Computed values

Within HSE06 ΔSCF on HSE06+D3(BJ) geometries, an O atom (bonded to 3 Hf at 2.01 to 2.17 Å; 2.5 Å from the defect's centre; 4.1 Å into the amorphous HfO2 from the interface) at an O vacancy (charge 0; 3.2 Å into the amorphous HfO2 from the interface) in a stack of single-layer WS$_2$ with an amorphous HfO$_2$ overlayer (remark: atoms' shifts narrowly missed their lab check; one small model of the interface) is found to have an O 1s core-level shift (CLS) referenced to the same atom in the defect-free cell of 0.06 eV.
An interstitial H atom neighboring the C self-interstitial in C (Fd$\bar{3}$m, no. 227) (charge 0, Cs symmetry, local vibrational mode: the 5th highest of 7, mostly of atoms other than the defect's H and C) was studied in r2SCAN, where its squared amplitude of the mode's normalized mass-weighted eigenvector on one C atom 1.31 Å from the defect's C equals 0.48, its mode kinetic energy fraction on the larger contributor of 2 nearby C atoms equals 0.26, its fraction of the mode's kinetic energy on a nearby C atom (smaller contribution of 2 such atoms) equals 0.16 and its kinetic energy distribution (KED) fraction for the H atom in the defect equals 0.06.
The etch step (*N)Si(OH)3 + H2O(g) → *NH + Si(OH)4(g) (H2O breaking the last Si-N back bond, with a neighbouring group of the surface as the proton's relay; once the site has reacted with 2 H2O) on β-Si$_3$N$_4$(0001) with 6.0 × 10¹⁴ OH/cm² and 6.0 × 10¹⁴ NH/cm² (simulation cell of 1.50 nm²) was studied in HSE06-D3(BJ)//r2SCAN+rVV10 (remark: not checked against measurements; the reference surface relaxed to a lower form; the surface is metastable, as it has a lower form), where its energy change on adsorption of the intact reactant (negative if bound) equals -0.62 eV, its E(separated products) − E(separated reactants) equals 0.36 eV, its ΔE$_{rxn}$ (separated reactants → separated products, best site found) equals 0.04 eV and its energy of the adsorbed products relative to the separated reactants equals -0.69 eV.
Within optB88-vdW on rev-vdW-DF2 geometries, an ordered monolayer of the sulfonic acid C6H6O3S (R-SO3H → RSO3* + H*, R = phenyl, H* on a surface anion) on bare wurtzite ZnO(10$\bar{1}$0) (grafting density 2.98 molecules/nm², 1 per simulation cell) (remark: not checked against measurements) is found to have a SAM formation energy per molecule vs the unfunctionalized surface and gas-phase precursor (negative if exothermic) of -3.20 eV.